DFT results

According to HSE06+SOC, electrons in the conduction band of half-Heusler BiRhTi has a Seebeck coefficient at 300 K (doping 1e+18 per cm³) of -712 μV/K, a Seebeck coefficient at 300 K (doping 1e+19 per cm³) of -514 μV/K, a Seebeck coefficient at 300 K (doping 1e+20 per cm³) of -317 μV/K and a Seebeck coefficient at 300 K (doping 1e+21 per cm³) of -136 μV/K.

According to r2SCAN, LiNa₃O₇P₂ (C222₁, No. 20) (at 300 K) has a frequency below which heat is carried in 100 nm grains (50%) of 77 cm-1.

According to r2SCAN, the 197Au Mössbauer spectrum of Y2PtAuGa4 (Amm2) has a quadrupole splitting (Au) of 0.97 mm/s, a field gradient Vzz (Au) of 8.93 ×10²¹ V/m² and a field gradient's asymmetry (Au) of 0.42.

At the r²SCAN+SOC level, valence-band holes in beta-BaMo₂O₉Te (remark: The holes are so heavy that they may hop rather than move in bands, which the calculation assumes) shows a highest power factor over relaxation time (600 K) of 9.0 ×10¹⁰ W/(m K² s) and a highest power factor over relaxation time (900 K) of 9.5 ×10¹⁰ W/(m K² s).

At the r2SCAN level, amorphous Mn47P24Sc15Co14 (remark: a learned potential made the glass) shows a density of 5.50 g/cm³.

According to r²SCAN+SOC, Co₂Sn₃ (R-3c, No. 167) has a magnetic anisotropy constant of -0.67 MJ/m³ and a magnetic anisotropy energy of -0.20 meV per magnetic atom.

At the r²SCAN+U level, MnNiO₇P₂ (C2, No. 5) (at 300 K) shows a four phonon percent of heat carrying phonons scattering of 36.

According to r²SCAN+rVV10, Sb-121 Moessbauer spectrometry of La₆PtSb₂ (P-62m, No. 189) has a quadrupole coupling (Sb) of -0.39 mm/s, a field gradient Vzz (Sb) of 0.89 ×10²¹ V/m² and a field gradient's asymmetry (Sb) of 0.15.

According to r²SCAN with HSE06 band edges, the point defect Al_Hf in CeHf₃O₈ (P-1, No. 2) (site 2i at 0.23 0.71 0.99, in the growth that favours it most) (remark: further charges may be stable) has a formation energy with Fermi level at valence band top (charge -1) of 3.34 eV.

At the r²SCAN with HSE06 band edges level, a vanadium-on-Ga antisite defect in gallium vanadate (C2/m, No. 12) shows a transition level below conduction band (0/-1) of 0.69 eV.

According to r²SCAN+rVV10, AuS₃Sb (P2₁/c, No. 14) has a field gradient Vzz (Au) of 12.8 ×10²¹ V/m², a field gradient's asymmetry (Au) of 0.59, a quadrupole coupling size (Au) of 169 MHz and a highest NQR line (Au) of 89.1 MHz.

According to r²SCAN+SOC, B₄MnTa (P6/mmm, No. 191) has an orbital moments (spins along c, Mn) of 0.028 μB and an orbital moments (spins along a, Mn) of 0.004 μB.

According to r2SCAN, Au-197 Moessbauer spectrometry of AuPd₇Se₂ (I4/mmm, No. 139) has a quadrupole splitting (Au) of 0.09 mm/s, a field gradient Vzz (Au) of 0.87 ×10²¹ V/m² and a field gradient's asymmetry (Au) of 0.00.

At the r2SCAN level, PdSZr₃ (Cmcm, No. 63) shows a lowest plasmon of 15.03 eV.

According to r2SCAN, diphosphorus pentoxide (Fdd2, No. 43) (at 600 K) has a lattice thermal conductivity within one 100 nm grain (a) of 3.5 W/(m K), a lattice thermal conductivity within one 100 nm grain (b) of 2.5 W/(m K) and a lattice thermal conductivity within one 100 nm grain (c) of 1.7 W/(m K).

At the r²SCAN+U shifted to the HSE06 gap level, F₃O₂Ti₂ (Cc, No. 9) shows a direct absorption at 589 nm of 11 per μm and an efficiency of an ideal solar cell 0.5 μm thick by direct absorption of 25.3 %.

At the r2SCAN level, AgO₆TaW (R3, No. 146) shows a hole polaron mass of 8.6 m_e.

According to HSE06+SOC, valence-band holes in Ba₂S₅ZnZr (Cmc2₁, No. 36) has a highest power factor over relaxation time (600 K) of 16 ×10¹⁰ W/(m K² s) and a highest power factor over relaxation time (900 K) of 24 ×10¹⁰ W/(m K² s).

At the r2SCAN level, Ir-193 Moessbauer spectrometry of AuIrS₂ (R-3m, No. 166) shows a quadrupole splitting (Ir) of 2.24 mm/s, a field gradient Vzz (Ir) of 14.5 ×10²¹ V/m² and a field gradient's asymmetry (Ir) of 0.00.

According to r2SCAN, Ba₃N₈O₆P₆ (P-3, No. 147) has an electron polaron mass of 2.7 m_e.

At the r²SCAN+rVV10 level, LiOsCl6 (C2/m) shows a field gradient's asymmetry (Li) of 0.05, a field gradient Vzz (Os) of -5.61 ×10²¹ V/m² and a field gradient's asymmetry (Os) of 0.38.

According to r2SCAN, Au-197 Moessbauer spectrometry of AuPd₄Ti₄ (I4/mmm, No. 139) has a quadrupole splitting (Au) of -1.35 mm/s, a field gradient Vzz (Au) of -12.7 ×10²¹ V/m² and a field gradient's asymmetry (Au) of 0.00.

At the r2SCAN level, Ir-193 Moessbauer spectrometry of IrNi₃ (Cmmm, No. 65) shows a quadrupole splitting (Ir) of -0.17 mm/s.

At the r²SCAN+U level, Bi₂NiO₆Pt (R3, No. 146) shows a rms displacement at 298 K (Bi, c) of 0.077 Å, a rms displacement at 298 K (Bi, perpendicular to c) of 0.079 Å, a rms displacement at 298 K (Ni, c) of 0.074 Å, a rms displacement at 298 K (Ni, perpendicular to c) of 0.071 Å, a rms displacement at 298 K (Pt, c) of 0.061 Å and a rms displacement at 298 K (Pt, perpendicular to c) of 0.058 Å.